Simulation summary

| formula | space group | case | method | substitution energy [eV] |
|---|---|---|---|---|
| Nb3S5 | #1 | point defect Ta_Nb (site 3 of 6), 1 in 12 | HSE06 | 0.13 |